Calculated properties

W2Se3O, 2D sheet | GGA-PBEsol | mean NN distance 2.288 angstrom | thickness d from the bottommost to the topmost atom 3.538 angstrom | a-axis lattice constant 3.154 angstrom | b 5.412 angstrom | average distance from the O site to its 3 nearest neighbors 2.077 angstrom